DFT results

Formula; Symmetry; Case; Functional; Remark; ¹²¹Sb Fermi contact hyperfine constant [MHz]; Anisotropic ¹²¹Sb hyperfine constant b (A∥ = a + 2b) [MHz]
α-Al2O3; -; antimony atom occupying an aluminum lattice site (Sb(Al)), charge +1, spin 1/2, about C3 symmetry, nucleus: Sb with 6 O at 2.03 to 2.11 Å, part of the defect and with the most spin; DD-PBE0 on HSE06 geometries; "this charge is never the stable one; the isotropic part lacks core polarization"; 17543; 57.0
wurtzite ZnO; P63mc; Sb on Zn's site, charge +2, spin 1/2, about C3v symmetry, nucleus: Sb with 4 O at 1.99 Å, part of the defect and with the most spin; HSE; "this charge is never the stable one; the isotropic part lacks core polarization"; 10831; 7.03
diamond cubic Si; -; carbon-antimony pair (C(i)–Sb(Si)), charge +2, spin 1/2, about Cs symmetry, nucleus: Sb with 4 Si at 2.57 to 2.68 Å, part of the defect, 3.86 Å from the atom with the most spin; PBEsol on HSE06 geometries; "another electronic state than HSE06's; the isotropic part lacks core polarization; in a test radical the isotropic part was over 25% off the all-electron value"; -10.7; -0.42
wurtzite GaN; P63mc; Sb on N's site, charge +1, spin 1/2, about C1 symmetry, nucleus: Sb with 4 Ga at 2.40 to 2.48 Å, part of the defect and with the most spin; DD-PBE0 on HSE06 geometries; the isotropic part lacks core polarization; -156; 393
monoclinic O2Zr; -; antimony atom occupying a zirconium lattice site (Sb(Zr)), charge 0, spin 1/2, about C1 symmetry, nucleus: Sb with 6 O at 2.01 to 2.30 Å, part of the defect and with the most spin; r2SCAN on HSE06 geometries; "this charge is never the stable one; the isotropic part lacks core polarization; in a test radical the isotropic part was over 25% off the all-electron value"; 16011; 74.2